Calculated properties

| Crystal | Space group | Case | Method | Remark | Result |
|---|---|---|---|---|---|
| Cu2GeS3 | Imm2 | Sn substituting for Ge, 1 in 5 | vdW-DF2 | doubtful: it includes the strain energy of another functional's geometry | substitution energy -0.09 eV |
| In₂Se₂S₃ | C2/m | - | rev-vdW-DF2 | doubtful: the cell and its end members may not have kept one structure | energy of mixing from In2Se5 and In2S5 in the C2/m structure -8.258 meV/atom |
| Ga3AlP3As | Pm | - | DFT-LDA | - | volume 20.6 Å³ per atom |
| HfNb2Si2 | P4/mbm | (100) surface, 10.2 Å film | PET-OMAD-S (machine-learned potential) | - | surface energy 2.55 J/m² |
| Ca₆NiAs₂ | P6̄2m | - | DFT (PBEsol) | without LO-TO splitting | highest zone-center phonon 244 cm⁻¹ |
| Li₃UO₄ | I4/mmm | neutral lithium monovacancy (site 1 of 2), 40-atom cell | PBEsol+SOC | doubtful: the moment doesn't fit the electron count, so bands are partly filled on this k-mesh | net spin moment of the cell 3.26 μB; largest spin moment on one atom 0.763 μB; largest orbital moment on one atom, in size 1.021 μB |
| Mo6SbAs | Pm-3 | - | DFT (r2SCAN) | - | density 10.13 g/cm³; mean distance to the nearest neighbour 2.548 Å; lattice constant a 5.021 Å; mean distance from As to its 12 nearest neighbours 2.796 Å; mean distance from Sb to its 12 nearest neighbours 2.817 Å |
| Ag₃VS₃Se | R3m | neutral native silver interstitial, 32-atom cell | DD-RSH-CAM | doubtful | computed widest gap near the Fermi level 2.134 eV |
| TaNiTe2 | Pmna | sheet, 2 layers | vdW-DF-C09 | - | work function 4.24 eV |
| Ti₂NbAl₉ | C2/m | tin-for-aluminum substitution (site 2 of 5), 1 in 27 | DFT (r2SCAN) | - | density of states within about 0.4 eV of the Fermi level 0.314 states/eV per atom |
| Y₅Ru₂O₁₂ | C2/m | rhodium-for-ruthenium substitution, 1 in 4 | AM05 | - | net spin moment of the cell 7 μB; largest spin moment on one atom 1.714 μB |
| Ti2Au | I4/mmm | (001) surface, 5.6 Å film | r2SCAN-L | - | density of states within about 0.2 eV of the Fermi level 2.545 states/eV per atom |
| AgZnGa | I4mm | aluminum-for-zinc substitution, 1 in 9 | r2SCAN+SOC | doubtful | substitution energy 0.16 eV |
| PdSnTe₄ | P2₁/c | - | MS-B86bl | doubtful: it includes the strain energy of another functional's geometry | formation energy -0.18 eV per atom |
| Ba₄IrCuZn₂ (112̄0) surface | P6̄m2 | 4.4 Å film | DFT (r2SCAN) | - | mean distance to the nearest neighbour 2.773 Å; distance between the film's outermost nuclei 3.096 Å; shortest distance between two atoms 2.427 Å |
| InGaAl₂Sb₄ | P4̄2m | - | DFT (r2SCAN) | - | lattice constant a 7.849 Å; lattice constant c 3.171 Å |
| Sr3Au2SnPb3 | Cm | - | MACE-MPA-0 (machine-learned potential) | doubtful: this method may have relaxed the cell to another structure than the given one | volume 31.4 Å³ per atom |
| BaMnGa₃ | P4/mmm | aluminum-for-gallium substitution, 1 in 18 | DFT (r2SCAN) | - | substitution energy 0.39 eV |
| KBiSeTe | R3m | - | DFT (PBEsol) | - | shear modulus (Hill average) 17.63 GPa; Young's modulus (Hill average) 44.45 GPa; elastic constant C11 59.49 GPa; elastic constant C12 16.83 GPa; elastic constant C13 20.18 GPa |
| Zr13V2Ni12Al3 | Pm | far pair | DFT (PBEsol) | - | density of states within about 0.4 eV of the Fermi level 0.871 states/eV per atom; spin polarisation near the Fermi level 2.80 %; net spin moment of the cell 2.242 μB; largest spin moment on one atom 1.923 μB; interaction energy of the pair (negative for attraction) 0.013 eV |
| MnPdNiGa | I4̄m2 | - | DFT-LDA | doubtful: it includes the strain energy of another functional's geometry | formation energy -0.22 eV per atom |
| Pb2TiNbO6 | P4/mmm | - | r2SCAN+SOC | - | density of states within about 0.4 eV of the Fermi level 0.314 states/eV per atom |
| Y₂Pt₂In₃ (001) surface | C2/m | 20.3 Å film | hybrid DFT (HSE06) | - | computed band gap 0.00 eV |
| Sc₄PtNi₂Au (101̄0) surface | R3̄m | 6.6 Å film | r2SCAN+rVV10 | doubtful: it includes the strain energy of another functional's geometry | surface energy 1.71 J/m² |